{"formula": "ZrRa2O4", "sg": "#14", "xc": "HSE06 hybrid DFT", "magnetic moment [μB/atom]": 0.00}
{"formula": "Si5C2F12", "sg": "#215", "xc": "GW (G0W0@r2SCAN)", "theoretical band gap [eV]": 10.26}
{"formula": "Ge2SiS6", "sg": "Ibam", "xc": "r2SCAN+rVV10", "volume [Å³/atom]": 25.3}
{"formula": "Sc6MnNi", "sg": "P21/m", "xc": "r2SCAN meta-GGA", "largest atomic moment [μB]": 3.50, "magnetisation [T]": 0.01, "size of the spin polarisation at Fermi level [%]": 14, "lead of parallel spins over the best other order [meV per magnetic atom]": 5}
{"formula": "Zn3CdSi4As8", "sg": "#1", "xc": "HSE06 hybrid DFT", "density [g/cm³]": 4.77, "energy above competing phases [meV/atom]": 6}
{"formula": "InTiWN2", "sg": "Cmcm", "case": "no spin", "xc": "r2SCAN meta-GGA", "density [g/cm³]": 9.29, "cohesive energy [eV/atom]": 5.71, "states at Fermi level [per eV per atom]": 0.411}
{"formula": "W5Si2", "sg": "#129", "xc": "r2SCAN meta-GGA", "volume [Å³/atom]": 14.8}
{"formula": "LiAt", "sg": "#225", "xc": "r2SCAN+rVV10", "density [g/cm³]": 6.14, "energy above competing phases [meV/atom]": -801}
{"formula": "Ti3LaO6", "sg": "#14", "xc": "r2SCAN+U", "largest atomic moment [μB]": 0.68, "magnetisation [T]": 0.00, "lead of parallel spins over the best other order [meV per magnetic atom]": -42}
{"formula": "V3CrO7", "sg": "#2", "xc": "r2SCAN+U", "largest atomic moment [μB]": 2.39, "magnetisation [T]": 0.74, "lead of parallel spins over the best other order [meV per magnetic atom]": 5}
{"formula": "TiNiC12F6", "sg": "#147", "xc": "HSE06 hybrid DFT", "theoretical band gap [eV]": 0.00}
{"formula": "Pb2PoS", "sg": "R-3m", "xc": "HSE06 with spin-orbit coupling", "narrowing of HSE06's band gap by spin-orbit coupling [eV]": 0.68, "band gap by HSE06 without spin-orbit coupling [eV]": 0.68}
{"formula": "WIrO6", "sg": "#148", "xc": "r2SCAN+U", "largest atomic moment [μB]": 0.63, "magnetisation [T]": 0.00, "size of the spin polarisation at Fermi level [%]": 0.00, "lead of parallel spins over the best other order [meV per magnetic atom]": -82}
{"formula": "Fe4CaC3", "sg": "#123", "xc": "r2SCAN meta-GGA", "bulk modulus [GPa]": 128}
{"formula": "Cr4B", "sg": "#47", "xc": "r2SCAN meta-GGA", "largest atomic moment [μB]": 2.47, "magnetisation [T]": 0.11, "size of the spin polarisation at Fermi level [%]": 22}
{"formula": "Mg4Hf3VN8", "sg": "R-3m", "case": "j: 0.1, double counting: fixed, bands: r2scan, kelvin: 600", "xc": "r2SCAN+DMFT at 600 K with J = 0.1 eV and a fixed double counting", "magnetic ions' share of the states at the poorer edge of the gap by DMFT, taken as 0 if there is no gap or a wide band sets it [%]": 0.00}
{"formula": "In3F5", "sg": "#6", "xc": "r2SCAN+rVV10", "volume [Å³/atom]": 17.0}
{"formula": "RhScSrS4", "sg": "#11", "xc": "r2SCAN meta-GGA", "magnetic moment [μB/atom]": 0.00}
{"formula": "SbSI", "sg": "#62", "xc": "r2SCAN meta-GGA", "theoretical band gap [eV]": 1.94, "observed": "optical gap 1.95 eV (paraelectric, 300 K, optical absorption edge)"}
{"formula": "BiBa3As", "sg": "#63", "xc": "r2SCAN+rVV10", "magnetic moment [μB/atom]": 0.00}
{"formula": "GaGeCO6", "sg": "P1", "xc": "r2SCAN+rVV10", "magnetic moment [μB/atom]": 0.00}
{"formula": "CaCl2", "sg": "#225", "case": "(211) surface plane", "xc": "r2SCAN meta-GGA", "surface energy [J/m2]": 0.30}
{"formula": "SnMn6", "sg": "#12", "xc": "r2SCAN meta-GGA", "shear modulus [GPa]": 39, "Young's modulus [GPa]": 101}
{"formula": "Mn3SrO4", "sg": "#186", "xc": "r2SCAN+U", "largest atomic moment [μB]": 3.98, "magnetisation [T]": 0.00, "lead of parallel spins over the best other order [meV per magnetic atom]": -89}